Hf3Ge3N4O6 (space group Amm2)
functional: DFT-PBEsol
remark: doubtful: the cell and its end members may not have kept one structure
enthalpy of mixing ΔH_mix from the Cmcm end members Hf3N2O3 and Ge3N2O3: 103.8 meV atom⁻¹